DFT results

1. aqueous oxidation of the Ge-H bond of GeH<sub>3</sub>-H by H<sub>2</sub>O<sub>2</sub> with F⁻, 3 extra waters included explicitly, relative to the preassociated etchant at 1 M, single-step oxidation path: ωB97M-V/C-PCM//B3LYP-D4 (remark: this method missed its lab check; probably too high, as this functional overestimates saddles with a long O-O bond) G<sub>TS</sub> − G<sub>reactants</sub> (separated reactants) for forming Ge-O and H-O, breaking Ge-H and O-O and transferring H, at 25 °C 176.4 kJ mol⁻¹
2. zircon-type ZrSiO<sub>4</sub>, Fe replacing Si: DFT-HSE06 nearest-neighbor Fe-O distance (charge state +2) 1.62 Å, Fe dopant offset from the lattice site at q = +2 0.00 Å, nearest-neighbor Fe-O distance (charge state +1) 1.68 Å, Fe dopant offset from the lattice site at q = +1 0.00 Å, nearest-neighbor Fe-O distance (charge state 0) 1.74 Å, Fe dopant offset from the lattice site at q = 0 0.00 Å
3. substitutional indium (In_Hf) near the interface in an amorphous HfO<sub>2</sub>-on-InGaZn<sub>4</sub>O<sub>7</sub> stack, both layers amorphous, 0.6 Å from interface 2 in a-HfO<sub>2</sub>, coordinated by 7 O: DFT-HSE06 (remark: one site in one model; involves a charge at which the stack's own anions bond to each other; not converged with the cell's size; this method missed its lab check; includes rebonding) mass-weighted distortion ΔQ (+1/-1) 10.2 amu^½ Å
4. P-doped anatase TiO<sub>2</sub> (4 P on Ti sites and 1 Ti vacancy per 16 formula units), most stable configuration found, fully relaxed cell, P1 symmetry, ideal anatase axes with a ≤ b: r²SCAN+rVV10 (remark: not checked against measurements) lattice constant a 3.746 Å, cell parameter along the b axis 3.995 Å, lattice constant c 9.599 Å, volume per formula unit 35.91 Å3, max. cell-angle deviation from 90° 0.7 deg
5. amorphous Ga-Zn-O with Ga:Zn = 5:1, Ga atom (bonded to 4 O; 3.31 Å from the defect) at interstitial H (charge -1; as H on metal; nearest metals Ga at 1.7 Å, Zn at 1.7 Å, Ga at 3.0 Å, Ga at 3.1 Å and Ga at 3.2 Å): DFT-r2SCAN (remark: not checked against measurements; a learned potential made the glass; usually not the lowest form at this charge; includes a lasting rearrangement of the glass; without the cell's charged background, about 0.2 eV higher per unit of positive charge; with the core hole its sign may differ) Ga 1s binding energy shift in the initial-state approximation, relative to the Ga mean in the pristine film -0.07 eV, Ga 1s binding energy shift in the initial-state approximation, relative to the same atom without the defect -0.25 eV
6. monoclinic zirconium(IV) oxide, Ni replacing Zr, total spin moment of 1 μB in the +1 charge state and 2 μB in the 0 charge state: DFT-HSE06 (remark: the same atoms are lower as another defect; the host itself traps this carrier about as well) (+/0) level relative to the valence band maximum 0.69 eV, (+/0) level's depth below the conduction band minimum 4.60 eV
7. amorphous In-Zn oxide (In:Zn = 1:5), O atom (bonded to 5 Zn; to 4 Zn without the defect; 3.57 Å from the defect) at interstitial H (charge -1; as a hydroxyl; nearest metals Zn at 2.0 Å, Zn at 2.3 Å, Zn at 2.5 Å, Zn at 2.5 Å and Zn at 2.8 Å): LAK on r²SCAN geometries (remark: such values missed their lab check; a learned potential made the glass; it may ionize in a larger cell; metals trap two of the electrons, and in HSE06 such forms are almost never as stable as charge +1) ¹⁷O quadrupole coupling constant (C_Q) 2.63 MHz
8. F occupying the oxygen site in amorphous 1:4:1 In-Ga-Zn oxide, on a threefold-coordinated O site with Ga neighbors at 1.80, 1.81 and 2.03 Å in the pristine host: DD-PBE0 (remark: a learned potential made the glass; not checked against measurements; one site in one model) Fermi level, counted upwards from the conduction band minimum, at which the ion takes two electrons and parts into a neutral O vacancy and a distant ion (charge +1) -0.60 eV
9. elemental tin (Sn) (space group I4<sub>1</sub>/amd), white-tin structure type, loaded in tension along [110], other stresses relaxed: DFT-r2SCAN true stress at 1% tensile strain 0.74 GPa, true stress at 2.5% tensile strain 1.77 GPa, true stress at 5% tensile strain 3.25 GPa, true stress at 7.5% tensile strain 4.35 GPa, true stress at 10% tensile strain 5.07 GPa, true stress at 12.5% tensile strain 5.35 GPa
10. amorphous InGaZnO<sub>4</sub> quenched at 3 K/ps, O vacancy holding one H (charge 0; as H on metal; the missing O was bonded to 1 In, 1 Ga and 2 Zn; nearest metals Ga at 2.0 Å, In at 2.1 Å, Zn at 2.1 Å, Ga at 2.9 Å and Zn at 3.3 Å): DFT-r2SCAN (remark: not checked against measurements; a learned potential made the glass; this form is never the stable one in HSE06) RMS field spread σ<sub>B</sub> of the whole In, Ga and H EPR hyperfine pattern about its center of gravity 86.3 mT, square root of the second central moment of the full EPR spectrum due to In, Ga and H hyperfine interactions without the nucleus contributing most 50.2 mT, spin PR (fraction of the ~170-atom supercell) 0.047
11. F-43m ZnSe host with sodium incorporated at 1.56% of the zinc lattice positions (3.4×10²⁰ cm⁻³), periodic dopants in the neutral charge state, lattice vectors of the r2SCAN-relaxed undoped host, spin-orbit effects omitted: TASK on r²SCAN geometries (remark: not checked against measurements) Fermi energy below the valence band edge for jellium doping of the pure host to the same hole density 0.092 eV
12. α-cristobalite SiO<sub>2</sub>(101) surface with 4.9 single silanol groups per nm², band of the O-H stretch of weakly hydrogen-bonded OH bonded to Si (the lower in wavenumber of 2 such; 2 modes per cell) at the reacting site before the step O-SiMe3* + Sn(NMe2)4 → O-Sn(NMe2)3* + SiMe3(NMe2) (earlier: SiMe3(NMe2) binds at O-H and loses NMe2 as HNMe2), A<sub>cell</sub> = 1.6 nm²: r²SCAN+rVV10 (remark: such values missed their lab check in r2SCAN+rVV10; rough for a hydrogen-bonded group) band position with Morse anharmonic correction 3498 1/cm
13. cubic Y2O3 (space group Ia-3), vacancy of Y, on the Y site with 6 O neighbours at a mean 2.28 Å, net spin 0 μB at charge -1 and 1 μB at charge -2, in a metastable form at charge -1: DFT-HSE06 (remark: one charge is never the lowest (negative U); a lower electronic state was found; one charge would lose its carrier to a band; such energies were too low in their lab check) vertical optical emission energy, conduction band to defect, charge -1 before capture 4.88 eV
14. wurtzite GaN (space group P63mc), Li on Ga's site next to P on N's site, in its lowest form at each charge: DD-r²SCAN (remark: not checked against measurements) minimum eigenvalue of the elastic dipole tensor P(q = -1), electron chemical potential at the VBM (positive for a defect that expands the host) 10.1 eV, elastic dipole tensor, middle principal component, q = -1, E<sub>F</sub> at VBM, positive if the defect expands the lattice 18.0 eV, largest principal value of the elastic dipole tensor in charge state -1 with the Fermi level at the VBM (positive for lattice expansion) 18.0 eV
15. bare Ir(111), band of the rock of CH3 bonded to Ir (2 modes per cell) at the reacting site after the step Pt(MeCp)Me3 → Pt(MeCp)Me2* + Me*, 1.0 nm² cell: DFT-PBEsol (remark: such values missed their lab check in r2SCAN+rVV10; other bonds also changed, which the equation doesn't show; the product may have lower forms) intensity-weighted mean harmonic frequency 727 1/cm
16. Ge-Ge scission by NH<sub>2</sub>O⁻(aq) (Ge model cluster: Ge(GeH<sub>3</sub>)<sub>2</sub>(OH)-GeH<sub>3</sub>), 3 added explicit waters, c(etchant) = 1 mol/L, along the associative path: ωB97M-V/SMD//B3LYP-D4 (remark: this method missed its lab check) relative Gibbs energy of the pre-reactive complex (25 °C, separated reactants as zero) 3.6 kJ mol⁻¹, first transition-state free energy with respect to infinitely separated reactants (germanium–oxygen bond formation and hydrogen transfer, 25 °C) 21.5 kJ mol⁻¹, relative free energy ΔG of the adduct IM1 at 25 °C (separated reactants taken as zero) 11.7 kJ mol⁻¹, relative Gibbs energy ΔG of INT2 (bond cleaved, incoming group bound to the central atom, 25 °C, separated reactants as zero) 46.9 kJ mol⁻¹, Gibbs free energy change at 25 °C from the isolated reactants to the third transition state (transfer of hydrogen) 78.9 kJ mol⁻¹, Gibbs energy ΔG of the post-reactive complex relative to the reactants at infinite separation (25 °C) 7.7 kJ mol⁻¹